First-principles data

Q: What does r2SCAN give for Pt₄ZnInSi in #123?
A: The formation energy from the elements is -0.61 eV per atom.

When CoAs2 (P21/c) is measured, the formation enthalpy is -0.318 eV/atom.
Q: What does r2SCAN give for CoAs₂ in #14?
A: The formation energy from the elements is -0.28 eV per atom.